Calculated properties

1. WO3(H2SiO4)²⁻ (aq), distorted trigonal bipyramidal, singlet, ligand bound by 2 O, protonated at O ×2; ligand, in any protonation state: silicate: B3LYP-D4/C-PCM with no outer waters shortest W–O_lig distance 2.048 Å, longest bond length from W to the ligand's O 2.229 Å, shortest bond length from W to oxo 1.772 Å, longest bond length from W to oxo 1.779 Å
2. aqueous [WO(O2)3]²⁻, roughly pentagonal bipyramidal, singlet, ligand bound by 6 O; ligand, in any protonation state: peroxide: B3LYP-D4/C-PCM with no outer waters shortest W–O_lig distance 1.954 Å, longest bond length from W to the ligand's O 2.045 Å, W–oxo bond length 1.749 Å